r²SCAN+rVV10 shifted to the HSE06 gap run on Pa2TlRb3Se6 [C2/m] finished: long-wavelength index of refraction = 2.23, electronic dielectric constant = 4.98, refractive index at 589 nm = 2.38, double refraction at long wavelengths = 0.199, birefringence at 589 nm = 0.292, direct-transition absorption onset at α = 1 × 10⁴ cm⁻¹ = 2.23 eV
r²SCAN+rVV10 shifted to the HSE06 gap run on Sr4GeBr4 [C2/m] finished: long-wavelength index of refraction = 2.35, electronic dielectric constant = 5.52, refractive index at 589 nm = 2.82, double refraction at long wavelengths = 0.199, birefringence at 589 nm = 0.224, direct-transition absorption onset at α = 1 × 10⁴ cm⁻¹ = 0.96 eV
r²SCAN shifted to the HSE06 gap run on MgAg3F7 [C2/m] finished: long-wavelength index of refraction = 2.13, electronic dielectric constant = 4.52, refractive index at 589 nm = 1.64, double refraction at long wavelengths = 0.383, birefringence at 589 nm = 2.230, direct-transition absorption onset at α = 1 × 10⁴ cm⁻¹ = 1.61 eV
r²SCAN shifted to the HSE06 gap run on Be2TeS [I-42d] finished: long-wavelength index of refraction = 2.48, electronic dielectric constant = 6.17, refractive index at 589 nm = 2.59, double refraction at long wavelengths = 0.010, birefringence at 589 nm = 0.013, Abbe number = 19
r²SCAN+rVV10 shifted to the HSE06 gap run on C13H17NO4 [P-1] finished: long-wavelength index of refraction = 1.66, electronic dielectric constant = 2.74, refractive index at 589 nm = 1.68, double refraction at long wavelengths = 0.170, birefringence at 589 nm = 0.187, Abbe number = 35
r²SCAN+rVV10 shifted to the HSE06 gap run on UGaI6 [C2/m] finished: long-wavelength index of refraction = 4.73, electronic dielectric constant = 22.4, refractive index at 589 nm = 2.50, double refraction at long wavelengths = 3.453, birefringence at 589 nm = 0.178, direct-transition absorption onset at α = 1 × 10⁴ cm⁻¹ = 0.16 eV
r²SCAN+rVV10 shifted to the HSE06 gap run on SnGaRaH [P3m1] finished: long-wavelength index of refraction = 3.84, electronic dielectric constant = 14.7, refractive index at 589 nm = 4.60, double refraction at long wavelengths = 0.959, birefringence at 589 nm = 0.772, direct-transition absorption onset at α = 1 × 10⁴ cm⁻¹ = 0.72 eV
r²SCAN+rVV10 shifted to the HSE06 gap run on NbK2BrCl6 [P1] finished: long-wavelength index of refraction = 1.94, electronic dielectric constant = 3.76, refractive index at 589 nm = 1.67, double refraction at long wavelengths = 0.269, birefringence at 589 nm = 0.314, direct-transition absorption onset at α = 1 × 10⁴ cm⁻¹ = 1.66 eV
r²SCAN shifted to the HSE06 gap run on Hg2AgYF8 [I422] finished: long-wavelength index of refraction = 1.67, electronic dielectric constant = 2.78, refractive index at 589 nm = 1.69, double refraction at long wavelengths = 0.006, birefringence at 589 nm = 0.006, direct-transition absorption onset at α = 1 × 10⁴ cm⁻¹ = 3.46 eV
r²SCAN+U+rVV10 shifted to the HSE06 gap run on FeHg2KCl8 [P-1] finished: long-wavelength index of refraction = 1.94, electronic dielectric constant = 3.77, refractive index at 589 nm = 2.03, double refraction at long wavelengths = 0.147, birefringence at 589 nm = 0.172, Abbe number = 11
r²SCAN shifted to the HSE06 gap run on SrAg2Se2 [I4/mmm] finished: long-wavelength index of refraction = 2.84, electronic dielectric constant = 8.07, refractive index at 589 nm = 3.25, double refraction at long wavelengths = 0.514, birefringence at 589 nm = 0.948, direct-transition absorption onset at α = 1 × 10⁴ cm⁻¹ = 1.49 eV
r²SCAN shifted to the HSE06 gap run on K2CmF6 [Immm] finished: long-wavelength index of refraction = 1.55, electronic dielectric constant = 2.41, refractive index at 589 nm = 1.59, double refraction at long wavelengths = 0.064, birefringence at 589 nm = 0.063, direct-transition absorption onset at α = 1 × 10⁴ cm⁻¹ = 2.82 eV
r²SCAN shifted to the HSE06 gap run on RuKFr2F6 [Fm-3m] finished: long-wavelength index of refraction = 1.58, electronic dielectric constant = 2.51, refractive index at 589 nm = 1.60, direct-transition absorption onset at α = 1 × 10⁴ cm⁻¹ = 7.07 eV, calculated E_onset − E_g = 4.41 eV, direct-transition absorption onset at α = 10 × 10⁴ cm⁻¹ = 7.25 eV
r²SCAN shifted to the HSE06 gap run on CuSbOSe [Pmc21] finished: long-wavelength index of refraction = 3.04, electronic dielectric constant = 9.24, refractive index at 589 nm = 3.52, double refraction at long wavelengths = 0.249, birefringence at 589 nm = 0.710, direct-transition absorption onset at α = 1 × 10⁴ cm⁻¹ = 1.57 eV
r²SCAN shifted to the HSE06 gap+SOC run on BiLaS3 [P21/m] finished: long-wavelength index of refraction = 3.17, electronic dielectric constant = 10.0, refractive index at 589 nm = 3.84, double refraction at long wavelengths = 0.070, birefringence at 589 nm = 0.135, direct-transition absorption onset at α = 1 × 10⁴ cm⁻¹ = 1.69 eV
r²SCAN+rVV10 shifted to the HSE06 gap run on C9H17NO6 [P21] finished: long-wavelength index of refraction = 1.59, electronic dielectric constant = 2.53, refractive index at 589 nm = 1.60, double refraction at long wavelengths = 0.044, birefringence at 589 nm = 0.046, Abbe number = 69
r²SCAN shifted to the HSE06 gap+SOC run on Al2PbGeO6 [C2/c] finished: long-wavelength index of refraction = 1.83, electronic dielectric constant = 3.35, refractive index at 589 nm = 1.87, double refraction at long wavelengths = 0.074, birefringence at 589 nm = 0.079, Abbe number = 29
r²SCAN+U+rVV10 shifted to the HSE06 gap run on CsMnIn2Br5 [I4/mcm] finished: long-wavelength index of refraction = 2.10, electronic dielectric constant = 4.42, refractive index at 589 nm = 2.22, double refraction at long wavelengths = 0.045, birefringence at 589 nm = 0.068, Abbe number = 12
r²SCAN+rVV10 shifted to the HSE06 gap run on double perovskite cesium sodium scandium chloride [Fm-3m] finished: long-wavelength index of refraction = 1.71, electronic dielectric constant = 2.93, refractive index at 589 nm = 1.74, Abbe number = 39, direct-transition absorption onset at α = 1 × 10⁴ cm⁻¹ = 5.66 eV, calculated E_onset − E_g = 0.12 eV
r²SCAN shifted to the HSE06 gap run on aluminate sodalite WAl6Sr4O16 [I-43m] finished: long-wavelength index of refraction = 1.62, electronic dielectric constant = 2.63, refractive index at 589 nm = 1.64, Abbe number = 51, direct-transition absorption onset at α = 1 × 10⁴ cm⁻¹ = 6.14 eV, calculated E_onset − E_g = 0.91 eV
r²SCAN+rVV10 shifted to the HSE06 gap run on CeCaTl2S4 [P2/m] finished: long-wavelength index of refraction = 2.62, electronic dielectric constant = 6.87, refractive index at 589 nm = 3.00, double refraction at long wavelengths = 0.177, birefringence at 589 nm = 0.313, direct-transition absorption onset at α = 1 × 10⁴ cm⁻¹ = 1.95 eV
r²SCAN shifted to the HSE06 gap run on Al2CaSiO6 [C2] finished: long-wavelength index of refraction = 1.69, electronic dielectric constant = 2.85, refractive index at 589 nm = 1.70, double refraction at long wavelengths = 0.026, birefringence at 589 nm = 0.027, Abbe number = 73 [experimental value: Al2CaSiO6 (clinopyroxene, C2/c): refractive index 1.71 (at 589 nm, least principal value)]
r²SCAN+rVV10 shifted to the HSE06 gap run on Pb4O2SCl2 [C2/m] finished: long-wavelength index of refraction = 2.47, electronic dielectric constant = 6.12, refractive index at 589 nm = 2.67, double refraction at long wavelengths = 0.175, birefringence at 589 nm = 0.258, direct-transition absorption onset at α = 1 × 10⁴ cm⁻¹ = 2.49 eV
r²SCAN+rVV10 shifted to the HSE06 gap run on Mo3WTe6Se2 [P3m1] finished: long-wavelength index of refraction = 3.90, electronic dielectric constant = 15.2, refractive index at 589 nm = 4.68, double refraction at long wavelengths = 0.810, birefringence at 589 nm = 0.954, direct-transition absorption onset at α = 1 × 10⁴ cm⁻¹ = 1.31 eV